DFT results

Calculations on a (10-11)-oriented TiSnO3 surface (space group R3m, #160) with r2SCAN (remark: may be polar) yield a surface energy of 0.73 J/m2.
With HSE06, we obtain for La2O2(SeO4) (space group C2/c, #15) a net moment of 0.00 μB/atom.
With r2SCAN, we obtain for LiPa3O8 (space group I4/mmm, #139) a net moment of 0.00 μB/atom.
Calculations on LiPt5Cu3 (space group P-3m1) with r2SCAN yield a bulk modulus of 203 GPa.
Calculations on UB6O12 (space group R-3) with r2SCAN yield a volume of 11.5 Å³/atom.
Calculations on NiGe (space group P213) with r2SCAN yield a density of 8.56 g/cm³, an energy above competing phases of 182 meV/atom, a cohesive energy of 4.35 eV/atom and a states at Fermi level of 0.24 per eV per atom.
Calculations on β-white phosphorus with derived from HSE06, and from the study of self-trapping (r2SCAN+rVV10, with the carrier's self-interaction removed), with any spin-orbit correction yield a calculated band gap, with any spin-orbit shift, less the depth of the self-trapped hole's level of 3.35 eV.
Calculations on Ta2PdC (space group P-3m1, #164) with r2SCAN yield a net moment of 0.00 μB/atom.
Calculations on BaSrHf2O6 (space group Fm-3m) with r2SCAN yield a bulk modulus of 173 GPa.
With r2SCAN, we obtain for LuIn3O6 (space group P1, #1) a bulk modulus of 167 GPa.
Calculations on a N_O center in ZrOSe (space group P213, #198) with r2SCAN+rVV10, against HSE06's band edges yield a defect's donor level, below the conduction-band bottom of 2.51 eV, a dopant acceptor level above the valence-band top of 0.42 eV and a defect's deepest level, from the nearer band edge of 0.42 eV.
With r2SCAN, we obtain for the (211) surface of Sr3Al2Mo3O6N6 (space group Ia-3) (remark: may be polar) a surface energy of 1.32 J/m2.
With r2SCAN+rVV10, we obtain for TmPS (space group Pnma) (remark: 4f levels left out) a calculated band gap of 0.07 eV.
With r2SCAN, we obtain for TiNb2Co2NiSi3 (space group P21/c, #14) a shear modulus of 131 GPa and a Young's modulus of 327 GPa.
With r2SCAN, we obtain for a (001)-oriented YMg7 surface (space group Cmcm, #63) (remark: on (001), next to Y) a barrier to splitting adsorbed H2 in r2SCAN of 0.17 eV and a transition-state energy for splitting H2 in r2SCAN of -0.01 eV.
Calculations on Rb2Hf2O5 (space group C2/m, #12) with derived from HSE06, and from the study of self-trapping (r2SCAN, with the carrier's self-interaction removed), with any spin-orbit correction yield a calculated band gap, with any spin-orbit shift, less the depth of the self-trapped hole's level of 3.25 eV.
With PBEsol, we obtain for Cu2AlTe3 (space group Cmc21, #36) a net moment of 0.00 μB/atom.
With G0W0@r2SCAN (with r2SCAN's spin-orbit coupling added), we obtain for Sb7O6F3 (space group R3m) a calculated least direct gap by G0W0 with spin-orbit coupling of 3.43 eV and a calculated excess of the least direct gap over the band gap by G0W0 with spin-orbit coupling of 0.05 eV.
With r2SCAN+rVV10, we obtain for AcSi (space group Cmcm, #63) a volume of 28.4 Å³/atom.
With LDA, we obtain for a neutral V_Al center in Nb3AlC2 (space group P-3m1, #164) (Al-rich) a defect formation energy of -1.14 eV.
With r2SCAN+rVV10, we obtain for NaCaSn3GeAs4 (space group Pm, #6) a volume of 24.6 Å³/atom.
With r2SCAN, we obtain for a (211)-oriented LuNi surface (space group Pm-3m, #221) (spin polarization neglected) a surface energy of 1.46 J/m2.
Calculations on Bi2Zn2Sb4Te4Se2S5 (space group P-3m1, #164) with r2SCAN+rVV10 yield a bulk modulus of 35 GPa.
Calculations on WNi5Cu3 (space group Pmm2) with r2SCAN yield a volume of 11.3 Å³/atom.